Simulation summary

Formula	Case	Functional	Remark	Result
substitutional Sn at a site 5.2 Å below the Rh(110) surface	-	rev-vdW-DF2	run without spin, though it may be magnetic	signed vertical distance of Sn above the clean slab's top atoms -5.23 Å; deviation of the tin atom from the regular lattice position 0.00 Å; nearest Sn–Rh separation 2.69 Å; q_Bader(Sn) 0.87 e; maximum atomic displacement d_max in the host 0.12 Å
Sn substituting for one Ni atom at a depth of 0.5 Å in Ni/Si-terminated NiSi(111)	axes b < a < c	rev-vdW-DF2	a host atom moved far off its site	signed vertical distance of Sn above the clean slab's top atoms -0.09 Å; deviation of the tin atom from the regular lattice position 0.56 Å; nearest Sn–Ni separation 2.61 Å; nearest Sn–Si separation 2.75 Å; q_Bader(Sn) 0.36 e; maximum atomic displacement d_max in the host 1.36 Å